r²SCAN+SOC predicts that orthorhombic Mo₂WH₃ (Cmcm, #63) has an electronic DOS in a window of about ±0.4 eV centered on the Fermi energy of 0.409 states/eV per atom and a mixing energy relative to WH and MoH in the P63/mmc structure of 1.148 meV atom⁻¹.
r²SCAN gives TaCrIr10 (C2/m) an electronic DOS in a window of about ±0.4 eV centered on the Fermi energy of 0.731 states/eV per atom, a spin polarisation of the electronic states near the Fermi level of 13.65 % and a largest on-site spin moment of 2.429 μ_B.
optB88-vdW predicts that orthorhombic Mg₂NbO₃ (Immm, #71) (in the Mg₂VO₃ lattice) has an electronic DOS in a window of about ±0.4 eV centered on the Fermi energy of 0.337 states/eV per atom.
r²SCAN predicts that trigonal TaTiN₂ (P321, #150) (in the TaMoN₂ lattice) has an electronic DOS in a window of about ±0.4 eV centered on the Fermi energy of 0.383 states/eV per atom.